{"formula": "monoclinic BeHg4Se3TeS", "sg": "C2", "xc": "OFR2", "remark": "doubtful: it includes the strain energy of another functional's geometry", "energy of mixing ΔE_mix (reference states: BeHg4Se3Te2 and BeHg4Se3S2, both in space group Imm2) [meV atom⁻¹]": -1.028}
{"formula": "Be2Hg8Se6Te3S", "sg": "C2", "xc": "r2SCAN meta-GGA", "energy of mixing ΔE_mix (reference states: BeHg4Se3Te2 and BeHg4Se3S2, both in space group Imm2) [meV atom⁻¹]": 8.763}